Calculated properties

tetragonal MnCo$_{3}$Ga$_{4}$ intermetallic (No. 123), (103) slab / r²SCAN / γ$_{surf}$ 1.58 J m-2
tetragonal lutetium yttrium cobalt carbide LuYCo$_{2}$C$_{2}$(001) slab (No. 115) / r²SCAN / γ$_{surf}$ 2.10 J m-2
monoclinic lanthanum chromium oxide La$_{14}$Cr$_{14}$O$_{39}$(101) slab (No. 5) / r2SCAN+U (remark: may be polar) / γ$_{surf}$ 1.52 J m-2
monoclinic Na$_{3}$BO$_{3}$(10$\bar{2}$) slab (No. 14) / r²SCAN / γ$_{surf}$ 0.57 J m-2
BaCaB4C4 (P4/mbm), (001) surface / r²SCAN / γ$_{surf}$ 0.92 J m-2
Mn4OsIr2Ga (P4/mmm), (001) surface / r²SCAN / γ$_{surf}$ 2.03 J m-2
monoclinic AlPO$_{4}$(021) slab (No. 3) / r²SCAN (remark: may be polar) / γ$_{surf}$ 1.01 J m-2
orthorhombic Rb$_{3}$AsTeS$_{3}$(011) slab (No. 62) / r²SCAN / γ$_{surf}$ 0.11 J m-2
tetragonal TiAu$_{4}$ intermetallic (No. 87), (301) slab / r²SCAN / γ$_{surf}$ 1.32 J m-2
monoclinic AgIn(SeO$_{4}$)$_{2}$(11$\bar{2}$) slab (No. 12) / r²SCAN / γ$_{surf}$ 0.49 J m-2
orthorhombic cesium rubidium copper fluoride CsRbCu$_{4}$F$_{12}$(201) slab (No. 31) / r2SCAN+rVV10 (remark: may be polar) / γ$_{surf}$ 0.64 J m-2
Mn6AlGe (P4/mmm), (112) surface / r²SCAN / γ$_{surf}$ 1.55 J m-2
SrZrO3 (R-3), (10-17) surface / r²SCAN / γ$_{surf}$ 0.94 J m-2
TlGaSe2 (C2/c), (110) surface / r2SCAN+rVV10 / γ$_{surf}$ 0.21 J m-2
hexagonal iron antimonide Fe$_{3}$Sb(11$\bar{2}$0) slab (No. 194) / r²SCAN / γ$_{surf}$ 1.06 J m-2
LiNbO3-type ZnSnO$_{3}$(01$\bar{1}$2) slab (No. 161) / r²SCAN (remark: may be polar) / γ$_{surf}$ 1.59 J m-2
Li2MnO2 (I-42d), (110) surface / r²SCAN (remark: perhaps lowered by a distortion) / γ$_{surf}$ 0.46 J m-2
tetragonal V$_{6}$InGa intermetallic (No. 123), (211) slab / r²SCAN / γ$_{surf}$ 2.37 J m-2
NiTi6N7 (R-3), (3-2-12) surface / r²SCAN / γ$_{surf}$ 1.94 J m-2
Pb2ZrTiO6 (I4mm), (100) surface / r²SCAN / γ$_{surf}$ 0.99 J m-2
tetragonal lithium mercury indium sulfide LiHg$_{2}$InS$_{4}$(101) slab (No. 82) / r2SCAN+rVV10 (remark: may be polar) / γ$_{surf}$ 0.58 J m-2
orthorhombic ClF$_{5}$(111) slab (No. 62) / r²SCAN / γ$_{surf}$ 0.02 J m-2
monoclinic nickel aluminum oxide NiAlO$_{2}$(11$\bar{1}$) slab (No. 11) / r2SCAN+U / γ$_{surf}$ 1.07 J m-2
orthorhombic Th$_{3}$AuAsSe(103) slab (No. 44) / r2SCAN+rVV10 / γ$_{surf}$ 1.09 J m-2